| Formula | Symmetry | Case | Method | Remark | Change in relaxed work of separation per Pd atom (bulk-to-surface segregation energy, negative if embrittling) [eV] | Relative change in relaxed cleavage energy compared with the pristine crystal [%] |
|---|---|---|---|---|---|---|
| Ru | P6_3/mmc, hexagonal | (0001) cleavage with Pd replacing Ru atoms at the fracture plane, Pd coverage 3.95 atoms nm⁻² or 1 per 4 primitive 1×1 cells, no net cell charge, cleavage through a 2.13 Å interlayer gap | PBEsol on rescaled r2SCAN geometries | the same calculation in r2SCAN missed its lab check | -0.93 | -9.6 |